GaCd2AgSe2S2(31-3) (space group Cm) by r2SCAN+rVV10 => surface energy 0.43 J/m²
GeSiB5 (space group C2) by r2SCAN with the gap of HSE06, with independent particles => highest principal long-wave refractive index 3.01, energy of the single oscillator that stands for its dispersion 5.6 eV
Mg4P6N12Te(1-11) (space group P1) by r2SCAN meta-GGA (remark: may be polar) => surface energy 1.42 J/m²
NbTiDyCaO4N2 (space group Pc) by HSE06 hybrid DFT (remark: 4f levels left out) => calculated band gap 2.62 eV
SnBa3S(001) (space group Pnma) by r2SCAN+rVV10 => surface energy 0.55 J/m²
Ti3Po2O10 (space group P1) by r2SCAN meta-GGA => energy of formation -2.36 eV per atom
HoK2F5 (space group Pnma) by r2SCAN0 (remark: 4f moments left out) => net moment 0.00 μB per atom
Ca5Bi3Ti3Ta5O28 (space group P1) by r2SCAN meta-GGA => net moment 0.00 μB per atom
CuCo4Mg7H24 (space group R3m) by r2SCAN meta-GGA => calculated band gap 0.00 eV
BeLiSb(01-15) (space group R3m) by r2SCAN+rVV10 => surface energy 0.85 J/m²
La4Ba3O9 (space group R3) by r2SCAN meta-GGA => density 5.83 g/cm³, energy above competing phases 55 meV/atom, cohesive energy 6.26 eV/atom
Co2Ba5N4 (space group P4/ncc) by r2SCAN meta-GGA => bulk modulus 45 GPa
ScBeB2 (space group P-3m1) by r2SCAN meta-GGA => volume 10.4 Å³ per atom
BeZrB (space group P-6m2) by r2SCAN meta-GGA => density 5.23 g/cm³, energy above competing phases 19 meV/atom, cohesive energy 5.86 eV/atom, states at Fermi level 0.35 per eV per atom
TaHf5Ba6O17N (space group Pmmm) by r2SCAN meta-GGA => net moment 0.00 μB per atom
RuV2Si (space group Pma2) by r2SCAN meta-GGA => volume 12.8 Å³ per atom
GeW18O38 (space group P3), temperature: 300, grain: 50 by r2SCAN+U => share of the heat-carrying phonons' scattering that is by four-phonon collisions at 300 K by the Boltzmann equation in r2SCAN+U 1.1 %, free path beyond which half of the heat is carried at 300 K by the Boltzmann equation in r2SCAN+U 237.1 nm, share of the lattice thermal conductivity in r2SCAN+U at 300 K that is left in grains of 50 nm 24 %
Fe3ReV6(10-14) (space group R-3m) by r2SCAN meta-GGA => surface energy 2.90 J/m²
Sc2S3 (space group Fddd), (103) surface by r2SCAN meta-GGA => surface energy 0.56 J/m²
GeSiSe3 (space group C2/m) by AMSET without the carriers' screening of phonons (r2SCAN's bands fitted to HSE06's, with spin-orbit coupling) => mobility of electrons at 600 K by AMSET 41 cm²/(V s), Seebeck coefficient with 10¹⁹ electrons per cm³ at 600 K by AMSET -311 μV/K, mobility of electrons at 600 K by AMSET along the second-best axis 31 cm²/(V s), rate at which polar phonons scatter electrons in the pure crystal at 600 K 96.1 per ps, share of polar phonons in the pure crystal's scattering of electrons at 600 K 88 %, conductivity with 10¹⁹ electrons per cm³ at 600 K by AMSET 54 S/cm
Pt2Co5 (space group C2/m) by r2SCAN meta-GGA => shear modulus 82 GPa, Young's modulus 219 GPa
NbHfBaCsO6 (space group F-43m) by r2SCAN meta-GGA => bulk modulus 165 GPa
Sn3PbSe4 (space group P2_1/m) by r2SCAN+rVV10 => density 6.62 g/cm³, energy above competing phases 14 meV/atom, cohesive energy 3.55 eV/atom
W3CsBr3Cl4 (space group R3) by r2SCAN meta-GGA => density 5.15 g/cm³, energy above competing phases 23 meV/atom, cohesive energy 4.12 eV/atom
trirutile VTa2O6, double counting: following, bands: r2scan, kelvin: 600, wavelength: 633 by r2SCAN+DMFT at 600 K with no U on the anions => gap of the paramagnet in DMFT's optics 2.0 eV, reflectance at 633 nm by DMFT 18 %, absorption coefficient at 633 nm by DMFT 0.0 per μm, photon energy at which an insulator's absorption reaches 5 per μm by DMFT 2.3 eV, solar absorptance of a 200 nm film by DMFT 24 %
CrTaO4 (space group P-421m), (110) surface by r2SCAN+U => ionization potential 6.87 eV
delafossite CuFeO2 (space group R-3m) by HSE06 hybrid DFT => calculated least direct gap 2.13 eV
HfSc2MgDy6Se11S3 (space group P2/m) by r2SCAN+rVV10 => spin polarisation of the current, negative for the minority spin 0.00 %, root-mean-square Fermi velocity 5.31 10⁵ m/s, lowest plasma frequency of any direction 0.26 eV, resistivity times mean free path 92.4 10⁻¹⁶ Ω m², resistivity times mean free path, along the best axis 31.7 10⁻¹⁶ Ω m², highest plasma frequency 2.89 eV
MnNi2F6 (space group P4_2/mnm) by r2SCAN+U => calculated band gap 3.53 eV
Fe2CoNi (space group Fm-3m) by r2SCAN meta-GGA => largest atomic moment 3.12 μB, magnetisation 2.23 T, size of the spin polarisation at Fermi level 79 %, lead of parallel spins over the best other order 166 meV per magnetic atom
GaNbSi (space group Fdd2) by r2SCAN+D4 => bulk modulus 163 GPa
LiSr2AlC4N8 (space group Pban) by r2SCANh, of the electrons alone, at long wavelengths => birefringence 0.386, refractive index 1.815